First-principles data

According to HSE06 hybrid DFT, a neutral Ni vacancy (14-fold site) in YCo4Ni8 in C2/m (26-atom cell, from the pure elements) (remark: doubtful: it includes the strain energy of another functional's geometry) has a defect formation energy of 1.45 eV. At the r2SCAN meta-GGA level, a neutral Bi monovacancy in Bi2CdRa2 in Ibam (30-atom cell, from the pure elements) shows a defect formation energy of 2.41 eV. According to DFT (PBEsol), neutral C at an interstitial site in PS3Se4Y8 in R-3m (32-atom cell, from the pure elements) has a defect formation energy of 2.55 eV. At the rev-vdW-DF2 level, a neutral Nb vacancy (site 7 of 7) in Nb13W3 in Amm2 (32-atom cell, Nb-rich) (remark: doubtful: it includes the strain energy of another functional's geometry) shows a defect formation energy of 2.99 eV. At the HSE06 hybrid DFT level, a neutral Ir antisite on the B site in BCuIr in Fdd2 (24-atom cell, from the pure elements) (remark: doubtful: it includes the strain energy of another functional's geometry) shows a defect formation energy of 5.54 eV. At the r2SCAN meta-GGA level, a neutral W antisite on the Mn site in Mn2W in Fd-3m (24-atom cell, W-rich) shows a defect formation energy of 1.15 eV. According to WC, a neutral Y monovacancy in AuSiY in P6_3mc (24-atom cell, from the pure elements) (remark: doubtful: it includes the strain energy of another functional's geometry) has a defect formation energy of 4.18 eV. According to DFT (PBEsol), a neutral Al monovacancy in AlC4TiV2 in P-1 (32-atom cell, from the pure elements) has a defect formation energy of 4.38 eV. At the HSE06 hybrid DFT level, a neutral In antisite on the Rh site in In4Rh in P2/m (30-atom cell, In-rich) (remark: doubtful: it includes the strain energy of another functional's geometry) shows a defect formation energy of 0.73 eV. According to MS0, a neutral Sr monovacancy in CuInS3Sr in Cmcm (36-atom cell, from the pure elements) (remark: doubtful: it includes the strain energy of another functional's geometry) has a defect formation energy of 5.25 eV. According to r2SCAN meta-GGA, neutral O at an interstitial site in PtRhSi2Y in I-4m2 (25-atom cell, from the pure elements) has a defect formation energy of -2.35 eV. According to HSE06 hybrid DFT, a neutral Ga monovacancy (4-fold site) in Ag4Ga3MgSr2 in P-4m2 (30-atom cell, from the pure elements) (remark: doubtful: it includes the strain energy of another functional's geometry) has a defect formation energy of 1.26 eV. At the DFT (PBEsol) level, a neutral Sb monovacancy (next to 4 In) in BIn4Sb5 in Cm (30-atom cell, from the pure elements) shows a defect formation energy of 1.77 eV. According to r2SCAN meta-GGA, a neutral Ag antisite on the Sc site in Ag4Ge2Sc3 in P31m (27-atom cell, from the pure elements) has a defect formation energy of 2.50 eV. According to HSE06 hybrid DFT, a neutral S monovacancy (site 4 of 6) in a sheet of S3SeSnTi (36-atom cell, from the pure elements) has a defect formation energy of 1.44 eV. At the DFT (PBEsol) level, a neutral Mg-on-Zr antisite (12-fold site) in MgZr6Bi2 in P31m (27-atom cell, from the pure elements) shows a defect formation energy of 0.24 eV. According to r²SCAN+rVV10, a neutral Te-on-Sb antisite in Ge4Sb2Te7 in R-3m (52-atom cell, from the pure elements) has a defect formation energy of 1.09 eV. According to rVV10, a neutral Bi antisite on the Ge site (next to 3 S) in Bi2Ge2STe4 in R3m (36-atom cell, from the pure elements) has a defect formation energy of -0.10 eV. At the r2SCAN meta-GGA level, a neutral Ga monovacancy (site 2 of 3) in Ca5Ga3 in Fmmm (32-atom cell, Ga-rich) shows a defect formation energy of 1.36 eV. According to DFT (PBEsol), a neutral native Zr interstitial in MgNZr6 in P-1 (24-atom cell, from the pure elements) has a defect formation energy of 2.10 eV. According to r2SCAN meta-GGA, a neutral native C interstitial in CN2Zr6 in P-31m (27-atom cell, from the pure elements) has a defect formation energy of -2.22 eV. According to HSE06 hybrid DFT, a neutral Ni antisite on the Ru site (site 2 of 3) in Al4Nb2Ni3Ru3 in P1 (36-atom cell, from the pure elements) (remark: doubtful: it includes the strain energy of another functional's geometry) has a defect formation energy of 1.05 eV. At the r2SCAN meta-GGA level, neutral Cu at an interstitial site in Al2NP in P-4m2 (32-atom cell, from the pure elements) shows a defect formation energy of 1.53 eV. According to HSE06 hybrid DFT, a neutral Ta monovacancy (site 1 of 3) in C6HfTa5 in P4/mmm (48-atom cell, from the pure elements) (remark: doubtful: it includes the strain energy of another functional's geometry) has a defect formation energy of 4.57 eV.